First-principles data

formula & symmetry & system & method & result \\
\hline
Zn$_2$STe & P3m1 & (11-20) biaxial strain, ε = -1.2% & PET-OMat-S (machine-learned potential) & lowest optical phonon at the zone centre (negative if imaginary) 27.52 cm⁻¹ \\
intermetallic MoAl$_2$ & Cmcm & - & PBEsol & density of states within about 0.2 eV of the Fermi level 0.298 states/eV per atom; shear modulus (Hill average) 104.0 GPa; Young's modulus (Hill average) 255.3 GPa; Poisson's ratio (Hill average) 0.227; longitudinal speed of sound in a polycrystal 7.275 km/s; transverse speed of sound in a polycrystal 4.322 km/s \\
intermetallic PdCu$_2$ & P-3m1 & - & LDA & lowest optical phonon at the zone centre (negative if imaginary) 89.96 cm⁻¹ \\
CdLi$_2$GeSe$_2$Te$_2$ & C2 & - & HSE06 & volume 28 Å³ per atom \\
potassium iridium telluride (KIrTe$_2$) & P6$_3$/mmc & - & vdW-DF3-opt2 & formation energy -0.5 eV per atom \\
intermetallic IrPdCuGa & F-43m & (001) biaxial strain, ε = -1% & PET-MAD-S 1.6 (machine-learned potential) & energy relative to the unstrained cell 1.261 meV/atom; mean in-plane stress, positive in tension -1.408 GPa \\
intermetallic Y$_2$AgCu & P4/mmm & - & PBEsol & resistivity times mean free path, ρλ (mean over directions) 12.13 10⁻¹⁶ Ω m²; resistivity times mean free path, ρλ (in the basal plane) 12.28 10⁻¹⁶ Ω m²; resistivity times mean free path, ρλ (along c) 11.85 10⁻¹⁶ Ω m²; Poisson's ratio (Hill average) 0.322; longitudinal speed of sound in a polycrystal 4.211 km/s; transverse speed of sound in a polycrystal 2.160 km/s \\
HfBaAs$_2$O$_8$ & C2/m & - & GW (G0W0 from r2SCAN) & computed band gap 7.0 eV \\